Crystal	Space group	Case	Functional	Remark	Result
SnCu₂Mg₂Sb(100) surface	Pmn2₁, No. 31	film thickness 6.5 Å	r2SCAN	-	DOS within ~0.2 eV of EF 0.477 states/eV per atom
SrSi₂(112̄0) surface	R3̄m, No. 166	film thickness 3.9 Å	PBE	doubtful	DOS within ~0.2 eV of EF 0.288 states/eV per atom
CuAl₂	P2/m, No. 10	-	r²SCAN+rVV10	-	DOS within ~0.2 eV of EF 0.269 states/eV per atom
rutile VO₂(100) surface	-	film thickness 11.3 Å	PBE	-	DOS within ~0.2 eV of EF 0.443 states/eV per atom; electron spin polarization in an energy window around EF 90.78 %; maximum local spin moment 1.278 Bohr magnetons
CoMnVTi(110) surface	P4mm, No. 99	film thickness 4.1 Å	PBE	-	DOS within ~0.2 eV of EF 1.250 states/eV per atom; electron spin polarization in an energy window around EF -26.25 %; maximum local spin moment 1.304 Bohr magnetons
hcp Cu	-	-	LDA	-	DOS within ~0.2 eV of EF 0.305 states/eV per atom; mean Fermi velocity ⟨vF⟩ 10.52 10⁵ m/s
SnGe₃(001) surface	C2/m, No. 12	21.5-Å-thick slab passivated with hydrogen	PBEsol	doubtful	DOS within ~0.2 eV of EF 0.041 states/eV per atom
Ni₃Pt	-	slab model of the (111) surface, thickness of about 8 Å, with substitution of the outermost Pt by Fe	PBEsol	-	DOS within ~0.2 eV of EF 1.409 states/eV per atom; electron spin polarization in an energy window around EF -75.73 %; maximum local spin moment 3.030 Bohr magnetons